(101̄1)-oriented, silicon-terminated hexagonal MoSi₂ with an atomic molybdenum overlayer (cell cross-section 1.07 nm^2) was studied in RPBE//rev-vdW-DF2 (remark: not checked against measurements; the surface itself rearranges; lies above a mixture of thinner and denser layers in rev-vdW-DF2; may be far too high, as forms that rebuild the surface were set aside), where its average formation energy per adsorbate with respect to solid Mo, 7.5 adsorbates/nm² equals 0.72 eV and its average formation energy per adsorbate with respect to solid Mo, 9.4 adsorbates/nm² equals 0.65 eV.
an adlayer of atomic Mo on Si-terminated Mo5Si3(110) (1.01 nm² cell) was studied in optB88-vdW//rev-vdW-DF2 (remark: not checked against measurements; lies above a mixture of thinner and denser layers in rev-vdW-DF2), where its average formation energy per adsorbate with respect to solid Mo, 4.0 adsorbates/nm² equals 1.06 eV, its average formation energy per adsorbate with respect to solid Mo, 6.0 adsorbates/nm² equals 0.91 eV, its average formation energy per adsorbate with respect to solid Mo, 8.0 adsorbates/nm² equals 0.86 eV, its average formation energy per adsorbate with respect to solid Mo, 9.9 adsorbates/nm² equals 0.79 eV and its average formation energy per adsorbate with respect to solid Mo, 11.9 adsorbates/nm² equals 0.66 eV.
Within rev-vdW-DF2, an adlayer of OH on Si-terminated ZrSi2(021) (axes c < a < b) (0.92 nm² cell) (remark: not checked against measurements; the surface itself rearranges; at best metastable in rev-vdW-DF2; may be far too high, as forms that rebuild the surface were set aside) is found to have a ΔE_f per adsorbate at 17.5 nm^-2 vs. H₂O(g) and H₂(g), mean of -1.01 eV.
an adlayer of CN on Mo(321) (1.11 nm² cell) was studied in r2SCAN+rVV10//rev-vdW-DF2, where its E_f/adsorbate (mean) at 0.9 per nm², gas references CH₄, NH₃ and H₂ equals 0.47 eV, its E_f/adsorbate (mean) at 2.7 per nm², gas references CH₄, NH₃ and H₂ equals 0.42 eV, its E_f/adsorbate (mean) at 5.4 per nm², gas references CH₄, NH₃ and H₂ equals 0.50 eV, its E_f/adsorbate (mean) at 6.3 per nm², gas references CH₄, NH₃ and H₂ equals 0.67 eV, its E_f/adsorbate (mean) at 8.1 per nm², gas references CH₄, NH₃ and H₂ equals 0.93 eV and its E_f/adsorbate (mean) at 9.0 per nm², gas references CH₄, NH₃ and H₂ equals 1.09 eV.
the CHC* adlayer on β-Mo₂N(001) (Mo/N termination) (cell cross-section 1.08 nm^2) was studied in RPBE//rev-vdW-DF2 (remark: not checked against measurements; the surface itself rearranges; the program warned about an electronic state), where its ΔE_f per adsorbate at 11.1 nm^-2 vs. CH₄(g) and H₂(g), mean equals 4.12 eV and its ΔE_f per adsorbate at 12.0 nm^-2 vs. CH₄(g) and H₂(g), mean equals 4.22 eV.
(CH₃)₃CN adlayer on Al-terminated Al₃Ta(110) (cell cross-section 1.86 nm^2) was studied in optB88-vdW//rev-vdW-DF2 (remark: not checked against measurements; the surface itself rearranges; at best metastable in rev-vdW-DF2; lies above a mixture of thinner and denser layers in rev-vdW-DF2; may be far too high, as forms that rebuild the surface were set aside), where its E_f/adsorbate (mean) at 4.8 per nm², gas references CH₄, NH₃ and H₂ equals 3.10 eV.
adsorbed P atoms on the Si-terminated RhSi(011) facet, MnP prototype, axis order b < a < c (cell cross-section 1.58 nm^2) was studied in rev-vdW-DF2 (remark: not checked against measurements; at best metastable in rev-vdW-DF2), where its ΔE_f per adsorbate at 16.4 nm^-2 vs. PH₃(g) and H₂(g), mean equals -0.45 eV.
Within r2SCAN+rVV10//rev-vdW-DF2, an adlayer of PtCp on Si-terminated PtSi(011) (axes b < a < c) (cell cross-section 1.58 nm^2) (remark: not checked against measurements; lies above a mixture of thinner and denser layers in rev-vdW-DF2) is found to have an integral formation energy per adsorbate at 1.3 nm⁻², Pt(s)/CH₄(g)/H₂(g) references of 5.65 eV.
Within r2SCAN+rVV10//rev-vdW-DF2, an adlayer of CHC on Si-terminated NbSi2(10-12) (1.53 nm² cell) (remark: not checked against measurements; the surface itself rearranges; at best metastable in rev-vdW-DF2) is found to have a ΔE_f per adsorbate at 12.4 nm^-2 vs. CH₄(g) and H₂(g), mean of 3.79 eV.
Within r2SCAN+rVV10//rev-vdW-DF2, surface-bound CN on the mixed Al/Sc-terminated (111) plane of Al₃Sc (cell cross-section 1.16 nm^2) (remark: not checked against measurements; the surface itself rearranges; may be far too high, as forms that rebuild the surface were set aside) is found to have an E_f/adsorbate (mean) at 6.9 per nm², gas references CH₄, NH₃ and H₂ of 2.40 eV, an E_f/adsorbate (mean) at 7.7 per nm², gas references CH₄, NH₃ and H₂ of 2.47 eV and an E_f/adsorbate (mean) at 8.6 per nm², gas references CH₄, NH₃ and H₂ of 2.54 eV.
O/TiSi(210) (atomic adlayer, Si-terminated substrate, b < c < a) (cell cross-section 0.97 nm^2) was studied in r2SCAN+rVV10//rev-vdW-DF2 (remark: not checked against measurements; the surface itself rearranges; may be too high, as it was run without spin), where its average formation energy per adsorbate at a coverage of 10.3 nm⁻², relative to gas-phase O₂ equals -4.00 eV, its average formation energy per adsorbate at a coverage of 12.3 nm⁻², relative to gas-phase O₂ equals -3.93 eV and its average formation energy per adsorbate at a coverage of 14.4 nm⁻², relative to gas-phase O₂ equals -3.93 eV.
Within rev-vdW-DF2, atomic P adlayer on Rh(111) (cell cross-section 1.01 nm^2) (remark: the surface itself rearranges) is found to have a ΔE_f per adsorbate at 19.9 nm^-2 vs. PH₃(g) and H₂(g), mean of -0.74 eV.
Within optB88-vdW//rev-vdW-DF2, O-covered CoSi₂(110) surface with Co/Si termination (atomic O adlayer) (cell cross-section 1.21 nm^2) (remark: not checked against measurements; the surface itself rearranges; lies above a mixture of thinner and denser layers in rev-vdW-DF2) is found to have an average formation energy per adsorbate at a coverage of 7.4 nm⁻², relative to gas-phase O₂ of -3.71 eV and an average formation energy per adsorbate at a coverage of 12.4 nm⁻², relative to gas-phase O₂ of -3.58 eV.
adsorbed NH₂ on the (111) surface of nickel (cell cross-section 0.85 nm^2) was studied in RPBE//rev-vdW-DF2 (remark: not checked against measurements), where its ΔE_f per adsorbate at 1.2 nm^-2 vs. NH₃(g) and H₂(g), mean equals 0.13 eV, its ΔE_f per adsorbate at 2.4 nm^-2 vs. NH₃(g) and H₂(g), mean equals 0.15 eV, its ΔE_f per adsorbate at 3.5 nm^-2 vs. NH₃(g) and H₂(g), mean equals 0.18 eV, its ΔE_f per adsorbate at 4.7 nm^-2 vs. NH₃(g) and H₂(g), mean equals 0.21 eV, its ΔE_f per adsorbate at 7.1 nm^-2 vs. NH₃(g) and H₂(g), mean equals 0.30 eV and its ΔE_f per adsorbate at 8.3 nm^-2 vs. NH₃(g) and H₂(g), mean equals 0.33 eV.
an adlayer of atomic Cl on Ru(0001) (1.02 nm² cell) was studied in rev-vdW-DF2, where its average formation energy per adsorbate at a coverage of 8.8 nm⁻², relative to gas-phase Cl₂ equals -2.20 eV, its average formation energy per adsorbate at a coverage of 10.8 nm⁻², relative to gas-phase Cl₂ equals -1.94 eV and its average formation energy per adsorbate at a coverage of 11.8 nm⁻², relative to gas-phase Cl₂ equals -1.86 eV.
Within RPBE//rev-vdW-DF2, the CH₃C adlayer on the Ni/Si-terminated NiSi(010) surface (b < a < c) (cell cross-section 1.16 nm^2) (remark: not checked against measurements) is found to have a ΔE_f per adsorbate at 0.9 nm^-2 vs. CH₄(g) and H₂(g), mean of 2.07 eV, a ΔE_f per adsorbate at 1.7 nm^-2 vs. CH₄(g) and H₂(g), mean of 2.08 eV and a ΔE_f per adsorbate at 3.5 nm^-2 vs. CH₄(g) and H₂(g), mean of 2.14 eV.